Computed values

We ran PET-OMAD-S (machine-learned potential) on Zr<sub>2</sub>Co<sub>3</sub>Ni in R-3m (ε<sub>biax</sub> = +1.5% in the (10-10) plane) and found that its average volume per atom is 13 Å³ per atom. We ran r2SCAN meta-GGA on MgHfPb<sub>2</sub>O<sub>6</sub> in F-43m and found that its calculated minimum direct band gap is 2.013 eV. When MoNiCu5 in Cm (on the lattice of CoNiCu5) is calculated with DFT (PBEsol), the average DOS within approximately ±0.2 eV of the Fermi level is 0.683 states/eV per atom. We ran vdW-DF-cx on RbBrF<sub>2</sub> in R-3m (lattice fixed to that of CsBrF<sub>2</sub>) and found that its elastic stiffness coefficient c<sub>33</sub> is 15.87 GPa, its elastic stiffness coefficient c<sub>44</sub> is 0.58 GPa and its Hill-averaged Poisson ratio is 0.374.